Computed values

* cubic GaMo4Se8: HSE theoretical band gap 1.04 eV
* Cd2SeTe(001) contacted by Ti3Ir: r2SCAN with HSE06 band edges (remark: this method failed its lab check) Schottky barrier Φn -0.04 eV
* Rh2IrZn5 [No. 139]: r²SCAN Vzz at the Ir nucleus 18.5 ×10²¹ V/m², Ir quadrupolar asymmetry parameter ηQ 0.00, magnitude of e²qQ/h at the Ir site 365 MHz, frequency of the uppermost Ir NQR line 183 MHz
* amorphous Ga23Se70Te7: r2SCAN with HSE06's shift theoretical Tauc gap 1.294 eV